Computed values

| formula | symmetry | method | net magnetization [Bohr magnetons per atom] |
|---|---|---|---|
| B₆Co₂Y | No. 65 | DFT-r2SCAN | 0.11 |